Calculated properties

Fe13Ga3 in #38 by DFT (LDA) => net magnetization 1.8 μB/atom
Nb3Co3Pt2 in #25 by DFT (LDA) => net magnetization 0.3 μB/atom
Ti2PdAg in Fm-3m by DFT-r2SCAN => net magnetization 0.6 μB/atom
Ir2Co7Ni in #156 by r2SCAN-L => net magnetization 1.3 μB/atom
Pb4V3O10 in I4/mmm by mBEEF => net magnetization 0.2 μB/atom
MgLa2CoO6 in #148 by DFT-r2SCAN => net magnetization 0.1 μB/atom
VTiNbS6 in #8 by r2SCAN+D3(BJ) => net magnetization 0.2 μB/atom
Cd2IrO4 in P2/m, on the lattice of Mn2IrO4 by SCAN+rVV10 => net magnetization 0.0 μB/atom
Au3Ni4 in C2/m, spins alternating (010) planes by DFT-PBEsol => net magnetization 0.0 μB/atom
CdMn3Se2Te2 in #160, at 2 GPa by HISS (remark: not the ground state) => net magnetization 1.9 μB/atom
Co4RuAl3 in #99 by DFT-r2SCAN => net magnetization 0.9 μB/atom
Rb2CuNiCl6 in P-3m1, +2% biaxial strain in the (0001) plane, other dimensions held by MGGAC => net magnetization 0.3 μB/atom